According to LDA on r²SCAN+rVV10 geometries, the (010) 180° DW in polar Pca21-phase Hf0.5Zr0.5O2 (with the tetragonal pattern kept and the polar layers in register, cations ordered in planes that alternate along c) (remark: not checked against measurements; may be far too low, as this method favours a form midway through the step) has a DW motion barrier for a uniform one-step displacement of the whole wall, O confined to its cation tetrahedron of 23.6 mJ/m².
At the LDA on r²SCAN+rVV10 geometries level, the (010) 180° DW in polar Pca21-phase ZrO2 (tetragonal mode not reversed, polar layers unshifted, strain ⊥ P: +1.5% along a, 0% along b) (remark: not checked against measurements; may be far too low, as this method favours a form midway through the step) shows a DW motion barrier for a uniform one-step displacement of the whole wall, O confined to its cation tetrahedron of 15.2 mJ/m².